DFT results

Hf-substituted anatase TiO2 (1 Hf on Ti sites per 8 formula units), (001) epilayer with -2% biaxial strain, sp. gr. P-4 by r2SCAN+rVV10 (remark: not checked against measurements) -> calculated band gap 2.8 eV
amorphous In-Ga-Zn oxide (In:Ga:Zn = 2:1:1), In atom (neighbours O at 2.09, 2.16, 2.17, 2.17, 2.19 and 2.59 Å; nearest metal Ga at 3.00 Å; 4.67 Å from the defect) at an O vacancy (charge +1; the missing O was bonded to 1 In, 1 Ga and 1 Zn; nearest metals Ga at 1.8 Å, In at 2.3 Å, Zn at 2.6 Å, Ga at 3.4 Å and Zn at 3.5 Å) by HSE06 on r2SCAN geometries (remark: not checked against measurements; a learned potential made the glass; it may ionize in a larger cell; this method's Ga and In couplings were 30 to 70% too small in two measured radicals; the isotropic part lacks core polarization; this form is never the stable one in HSE06) -> isotropic ¹¹⁵In hyperfine coupling 73.4 MHz, principal ¹¹⁵In hyperfine value (smallest in size) 72.3 MHz, principal ¹¹⁵In hyperfine value (middle in size) 72.3 MHz, principal ¹¹⁵In hyperfine value (largest in size) 75.7 MHz